DFT results

O vacancy next to 2 substitutional N on 2 neighboring O sites, near the interface of amorphous HfO<sub>2</sub> on amorphous In<sub>3</sub>GaZn<sub>2</sub>O<sub>8</sub>, 0.5 angstroms inside the In<sub>3</sub>GaZn<sub>2</sub>O<sub>8</sub> (amorphous) from interface 1 by TASK (remark: one site in one model; the glass itself may hold the carrier; the defect moves or rebonds away from this site; a nearby site is lower; a lower state of another sort isn't counted; the same calculation in HSE06 missed its lab check) → (+4/0) charge transition level above the VBM of amorphous In<sub>3</sub>GaZn<sub>2</sub>O<sub>8</sub> 1.14 eV
an O vacancy near the interface of amorphous Al2O3 on amorphous In3GaZn2O8, 6.8 Å into the amorphous In3GaZn2O8 from interface 1, at a site bonded to 1 Ga + 1 In + 2 Zn by DFT (r2SCAN) (remark: one site in one model; one charge is only metastable; the glass itself may hold the carrier; includes a wider rearrangement of the stack; not converged with the cell's size; an unsure charge correction; a lower structure may be missing; the same calculation in HSE06 missed its lab check) → (+2/+1) charge transition level above the VBM of amorphous In<sub>3</sub>GaZn<sub>2</sub>O<sub>8</sub> 1.32 eV, (+2/0) charge transition level above the VBM of amorphous In<sub>3</sub>GaZn<sub>2</sub>O<sub>8</sub> 1.34 eV